Computed values

BaCu2Se4Th (Cm)
functional: r2SCAN+rVV10
magnetic moment per atom: 0.0 μB/atom

AuCuLiSi (F-43m)
functional: DFT-r2SCAN
magnetic moment per atom: 0.0 μB/atom

silver indium telluride (Pma2)
functional: r2SCAN+rVV10
magnetic moment per atom: 0.0 μB/atom

ordered K0.5Li0.5Si (C2/c)
functional: DFT-r2SCAN
magnetic moment per atom: 0.0 μB/atom